Simulation summary

1. substitutional Ge at the Al site 4.3 Å below the Al/Rh-terminated RhAl(110) surface: r2SCAN+rVV10 on rescaled rev-vdW-DF2 geometries (remark: the same calculation in rev-vdW-DF2 missed its lab check on pure metals) substitution energy E_sub (Ge on the Al site, elemental solid reference states) 1.64 eV
2. third transition state in the aqueous cleavage of the Hf-N bond of Hf(NH2)3-NHHf(NH2)3 (a cluster model of a nitrogen-rich nitride of Hf) by H3PO4, 3 further explicit waters, etchant at 1 mol/L, a path on which the metal first binds the new group; at this point: Hf-O forms: B3LYP-D4/C-PCM Hf–N(leaving group) distance 2.226 Å, imaginary-mode frequency νi (magnitude) 104 cm⁻¹, internuclear distance of the nascent Hf–O bond 3.191 Å, ∠(incoming group···central atom–leaving group) 71 degrees